Calculated properties

With LC-ωPBE-D3(BJ)/SMD//B3LYP-D4 with no outer waters and a literature proton hydration energy, we obtain for the reaction [WOF4(H2O)](aq) ⇌ [WOF4(OH)]⁻(aq) + H⁺(aq) (remark: the same calculation in ωB97M-V/SMD missed its lab check; the method's mean absolute error on like measurements is 4.1 log units) an acid ionization constant (pK_a) at 25 °C of -3.6.

Calculations on the aqueous equilibrium [GeF3(OH)(H2O)2] ⇌ [GeF3(OH)2]⁻ + H2O + H⁺ with PBE0-D3(BJ)/SMD//B3LYP-D4 with no outer waters and a literature proton hydration energy (remark: the same calculation in ωB97M-V/SMD missed its lab check; the method's mean absolute error on like measurements is 4.1 log units) yield an acid ionization constant (pK_a) at 25 °C of -3.7.

Calculations on the aqueous-phase conversion of [MgCl(H2O)5]⁺ to [MgCl(OH)(H2O)4] with release of H⁺ with PBE0-D3(BJ)/SMD//B3LYP-D4 with 12 explicit outer waters (remark: the same calculation in ωB97M-V/SMD missed its lab check; the method's mean absolute error on like measurements is 2.2 log units) yield an acid ionization constant (pK_a) at 25 °C of 8.7.

Calculations on the reaction [CrO2(O2)(OH)]⁻(aq) ⇌ [CrO3(O2)]²⁻(aq) + H⁺(aq) (ligand, in any protonation state: peroxide) with DLPNO-CCSD(T)/CBS//B3LYP-D4 plus ωB97M-V/SMD solvation with no outer waters and a literature proton hydration energy (remark: the same calculation in ωB97M-V/SMD missed its lab check; the method's mean absolute error on like measurements is 4.4 log units; a large T1 diagnostic) yield an acid ionization constant (pK_a) at 25 °C of 21.1.

With LC-ωPBE-D3(BJ)/SMD//B3LYP-D4 with no outer waters and a literature proton hydration energy, we obtain for H⁺ release from aqueous [Ag(NH2OH)(H2O)3]⁺ yielding dissolved [Ag(NH2OH)(OH)] plus 2 H2O (ligand, in any protonation state: hydroxylamine) (remark: the same calculation in ωB97M-V/SMD missed its lab check; the method's mean absolute error on like measurements is 4.1 log units) an acid ionization constant (pK_a) at 25 °C of 10.1.

Calculations on the aqueous protolytic equilibrium [Pd(NH3)(H2O)3]²⁺ ⇄ [Pd(NH3)(OH)(H2O)2]⁺ + H⁺ with LC-ωPBE-D3(BJ)/SMD//B3LYP-D4 with no outer waters and a literature proton hydration energy (remark: the same calculation in ωB97M-V/SMD missed its lab check; the method's mean absolute error on like measurements is 4.1 log units) yield an acid ionization constant (pK_a) at 25 °C of 2.6.

With ωB97M-V/C-PCM//B3LYP-D4 with no outer waters and a literature proton hydration energy, we obtain for the aqueous equilibrium [Bi(NH3)2(H2O)6]³⁺ ⇌ [Bi(NH3)2(OH)(H2O)3]²⁺ + 2 H2O + H⁺ (remark: the same calculation in ωB97M-V/SMD missed its lab check) an acid ionization constant (pK_a) at 25 °C of -6.2.

Calculations on the aqueous equilibrium [Cr(H2PO4)(H2O)5]²⁺ ⇌ [Cr(HPO4)(H2O)5]⁺ + H⁺ (ligand, in any protonation state: phosphate) with ωB97M-V/C-PCM//B3LYP-D4 with no outer waters and a literature proton hydration energy (remark: the same calculation in ωB97M-V/SMD missed its lab check) yield an acid ionization constant (pK_a) at 25 °C of -5.2.

With DLPNO-CCSD(T)/CBS//B3LYP-D4 plus ωB97M-V/SMD solvation with no outer waters and a literature proton hydration energy, we obtain for the aqueous protolytic equilibrium [YCl(H2O)7]²⁺ ⇄ [YCl(OH)(H2O)6]⁺ + H⁺ (remark: the same calculation in ωB97M-V/SMD missed its lab check; the method's mean absolute error on like measurements is 4.4 log units) an acid ionization constant (pK_a) at 25 °C of 9.1.

With ωB97M-V/C-PCM//B3LYP-D4 with no outer waters and a literature proton hydration energy, we obtain for the aqueous equilibrium [Bi(C3H4N2)(H2O)7]³⁺ ⇌ [Bi(C3H4N2)(OH)(H2O)5]²⁺ + H2O + H⁺ (ligand, in any protonation state: imidazole) (remark: the same calculation in ωB97M-V/SMD missed its lab check) an acid ionization constant (pK_a) at 25 °C of -5.3.

Calculations on the aqueous equilibrium [MoO(O2)2(OH)(H2O)]⁻ ⇌ [MoO2(O2)2]²⁻ + H2O + H⁺ (ligand, in any protonation state: peroxide) with r2SCAN-D4/SMD//B3LYP-D4 with 12 explicit outer waters (remark: the same calculation in ωB97M-V/SMD missed its lab check; the method's mean absolute error on like measurements is 2.6 log units) yield an acid ionization constant (pK_a) at 25 °C of 5.5.

With ωB97M-V/SMD//B3LYP-D4 with no outer waters and a literature proton hydration energy, we obtain for the conversion of aqueous [Ru(C2H7O7P2)(H2O)5]²⁺ to [Ru(C2H6O7P2)(H2O)4]⁺ and H⁺ accompanied by loss of one H2O (ligand, in any protonation state: 1-hydroxyethane-1,1-diphosphonate) (remark: this method missed its lab check; the method's mean absolute error on like measurements is 4.1 log units) an acid ionization constant (pK_a) at 25 °C of -9.0 and a standard Gibbs free energy of reaction at 25 °C of -51.1 kJ/mol.

Calculations on the acid ionization C6H14NO4⁺(aq) ⇌ H⁺(aq) + C6H13NO4(aq) (ligand, in any protonation state: bicinate) with LC-ωPBE-D3(BJ)/SMD//B3LYP-D4 with no outer waters and a literature proton hydration energy (remark: the same calculation in ωB97M-V/SMD missed its lab check; the method's mean absolute error on like measurements is 3.8 log units) yield an acid ionization constant (pK_a) at 25 °C of 1.6.

With r2SCAN-D4/SMD//B3LYP-D4 with 12 explicit outer waters, we obtain for the reaction [TiO(HPO4)(H2O)4](aq) ⇌ [Ti(HPO4)(OH)3(H2O)2]⁻(aq) + H⁺(aq) (ligand, in any protonation state: phosphate) (remark: the same calculation in ωB97M-V/SMD missed its lab check; the method's mean absolute error on like measurements is 2.6 log units) an acid ionization constant (pK_a) at 25 °C of -0.4.

Calculations on H⁺ release from aqueous [Cu(H2O)4]⁺ yielding dissolved [Cu(OH)(H2O)] plus 2 H2O with DLPNO-CCSD(T)/CBS//B3LYP-D4 plus ωB97M-V/SMD solvation with no outer waters and a literature proton hydration energy (remark: the same calculation in ωB97M-V/SMD missed its lab check; the method's mean absolute error on like measurements is 4.4 log units) yield an acid ionization constant (pK_a) at 25 °C of 2.7.

With PBE0-D3(BJ)/SMD//B3LYP-D4 with no outer waters and a literature proton hydration energy, we obtain for the ionization equilibrium [Mn(OH)(H2O)5]⁺ ⇌ H⁺ + [Mn(OH)2(H2O)3] + H2O in aqueous media (remark: the same calculation in ωB97M-V/SMD missed its lab check; the method's mean absolute error on like measurements is 4.1 log units) an acid ionization constant (pK_a) at 25 °C of 12.5.

Calculations on the aqueous-phase reaction CoF2(H2O)4 → CoF2(OH)(H2O)⁻ + 2 H2O + H⁺ with ωB97M-V/SMD//B3LYP-D4 with no outer waters and a literature proton hydration energy (remark: this method missed its lab check; the method's mean absolute error on like measurements is 4.1 log units) yield an acid ionization constant (pK_a) at 25 °C of 8.8 and a standard Gibbs free energy of reaction at 25 °C of 50.0 kJ/mol.

Calculations on the aqueous protolytic equilibrium [GaCl(H2O)5]²⁺ ⇄ [GaCl(OH)(H2O)4]⁺ + H⁺ with ωB97M-V/C-PCM//B3LYP-D4 with no outer waters and a literature proton hydration energy (remark: the same calculation in ωB97M-V/SMD missed its lab check) yield an acid ionization constant (pK_a) at 25 °C of -7.8.

With ωB97M-V/C-PCM//B3LYP-D4 with no outer waters and a literature proton hydration energy, we obtain for the aqueous equilibrium [TeOF5]⁻ + H2O ⇌ [TeOF5(OH)]²⁻ + H⁺ (remark: the same calculation in ωB97M-V/SMD missed its lab check) an acid ionization constant (pK_a) at 25 °C of 16.4.

With ωB97M-V/C-PCM//B3LYP-D4 with no outer waters and a literature proton hydration energy, we obtain for the aqueous equilibrium [Fe(C2H7NO)(H2O)5]³⁺ ⇌ [Fe(C2H6NO)(H2O)4]²⁺ + H2O + H⁺ (ligand, in any protonation state: ethanolamine) (remark: the same calculation in ωB97M-V/SMD missed its lab check) an acid ionization constant (pK_a) at 25 °C of -8.4.

Calculations on the aqueous equilibrium [AsO3(OH)]²⁻ ⇌ [AsO4]³⁻ + H⁺ with r2SCAN-D4/SMD//B3LYP-D4 with no outer waters and a literature proton hydration energy (remark: the same calculation in ωB97M-V/SMD missed its lab check; the method's mean absolute error on like measurements is 4.0 log units) yield an acid ionization constant (pK_a) at 25 °C of 22.1.

Calculations on the aqueous equilibrium [Co(NO3)(H2O)5]⁺ ⇌ [Co(NO3)(OH)(H2O)4] + H⁺ (ligand, in any protonation state: nitrate) with r2SCAN-D4/SMD//B3LYP-D4 with 12 explicit outer waters (remark: the same calculation in ωB97M-V/SMD missed its lab check; the method's mean absolute error on like measurements is 2.6 log units) yield an acid ionization constant (pK_a) at 25 °C of 4.9.

With PBE0-D3(BJ)/SMD//B3LYP-D4 with 12 explicit outer waters, we obtain for the aqueous-phase conversion of [Mn(OH)2(H2O)4]⁺ to [Mn(OH)3(H2O)3] with release of H⁺ (remark: the same calculation in ωB97M-V/SMD missed its lab check; the method's mean absolute error on like measurements is 2.2 log units) an acid ionization constant (pK_a) at 25 °C of 4.4.

With ωB97M-V/SMD//B3LYP-D4 with 12 explicit outer waters, we obtain for the reaction [Ge(H3SiO4)(OH)4]⁻(aq) ⇌ [Ge(H2SiO4)(OH)4]²⁻(aq) + H⁺(aq) (ligand, in any protonation state: silicate) (remark: this method missed its lab check; the method's mean absolute error on like measurements is 1.6 log units) an acid ionization constant (pK_a) at 25 °C of 10.3 and a standard Gibbs free energy of reaction at 25 °C of 58.9 kJ/mol.